Calculated properties

[PBEsol on rescaled r2SCAN geometries] Ni3Si (trinickel silicide) [Pm-3m], V_Ni–Ar complex, 11 Ni and 1 Si around Ar, with one Si hop giving V_Si + Si_Ni (remark: not checked against measurements; the lowest interstitial has a host atom off its site, which may take a high barrier to reach; in the undisturbed crystal it would dissolve less, bind to vacancies more strongly and perhaps move faster; the small cell strains the interstitial, raising its energy): binding energy E_b between the vacancy and the Ar interstitial (zero-point vibrations omitted, positive if binding is favourable) = 4.81 eV, Ar–vacancy binding energy (relative to interstitial Ar, positive for attraction, with r2SCAN ZPE correction) = 4.81 eV
[PBEsol on rescaled r2SCAN geometries] TiAlN2 [I41/amd], Ar trapped at a vacancy of Al, Ar next to 6 N and 3 Ti and 5 Al, one Ti atom moved from its own site to a site of Al (remark: not checked against measurements; the small cell strains the interstitial, raising its energy; the lone vacancy reconstructs, with one Ti atom moved from its own site to a site of Al): binding energy E_b between the vacancy and the Ar interstitial (zero-point vibrations omitted, positive if binding is favourable) = 4.99 eV, Ar–vacancy binding energy (relative to interstitial Ar, positive for attraction, with r2SCAN ZPE correction) = 4.98 eV
[PBEsol on rescaled r2SCAN geometries] ZrSi2 [Cmcm], Ar trapped at a vacancy of Zr, Ar next to 10 Si (remark: not checked against measurements): binding energy E_b between the vacancy and the Ar interstitial (zero-point vibrations omitted, positive if binding is favourable) = 3.63 eV, Ar–vacancy binding energy (relative to interstitial Ar, positive for attraction, with r2SCAN ZPE correction) = 3.63 eV